Simulation summary

PBE+D3(BJ) gives an isolated sheet of HfSn2S6 in No. 12 (2 layers) a cleavage energy Ecl of 0.3 J/m2.
HSE predicts that the Hg2SSe (010) surface in No. 8 (10.6 Å film) has a computed Eg of 1.5 eV.
GGA-PBEsol gives neutral Nb_i in NbZrO4 in No. 115 (under -2.4% of biaxial strain in the (001) plane, 24-atom cell) a maximum atomic displacement in the host lattice of 0.306 Å.
revPBE gives neutral H_i in Zr2AlN in No. 194 (32-atom cell) a density of electronic states g(E) within roughly 0.4 eV on either side of the Fermi level of 0.365 states/eV per atom.
PBE+D3(BJ) predicts that Cl_Se (site 2 of 4) in WSSe in No. 156 (1 in 12) has a substitution energy E_sub of 0.8 eV.
LDA gives omega-phase zirconium a density of electronic states g(E) within roughly 0.4 eV on either side of the Fermi level of 1.065 states/eV per atom.
PET-MAD-S 1.6 (machine-learned potential) predicts that Li3TlTe2Se in No. 123 has a K0 of 30 GPa.
GGA-PBE predicts that TaMoS2Se2 in No. 187 (remark: doubtful) has a density of electronic states g(E) within roughly 0.4 eV on either side of the Fermi level of 0.394 states/eV per atom.
HSE06@PBE gives the InGa3P2As2 (010) surface in No. 8 (6.0 Å film) a computed Eg of 0.9 eV.
HSE06@PBE gives the Sr2HfZrO6 (001) surface in No. 14 (8.8 Å film) a computed Eg of 5.1 eV.
LDA predicts that the (010) surface of Cd2SnO4 in Pbam (5.0 Å film) has a computed smallest direct gap of 0.899 eV.
GGA-PBEsol gives MgCdZnTe3 in No. 186 a volume per atom of 32 Å3/atom.